DFT results

## (01-12)-oriented rhombohedral Ba7Al10 surface (R-3m), terminated by Ba over Ba and Al and, on the other side, terminated by Ba over Al
r2SCAN results
average surface energy: 0.61 J/m2
mean tensile surface stress averaged over in-plane directions: 0.6 N/m

## Cu2Ga2TeSe3 (C2), (001) surface, ending in Se over Ga, from the bulk band edges
r2SCAN results
ionization potential (IP): 5.15 eV